Simulation summary

PBEsol gives trigonal Cd1 Hg5 Mg3 S12 Zn3 (P31m, no. 157) a lattice constant a of 6.954 Å and a lattice constant c of 13.21 Å.
PBE gives a (001)-oriented MnP-type NiSi surface (5.6 Å film) a density of states within about 0.2 eV of the Fermi level of 0.614 states/eV per atom.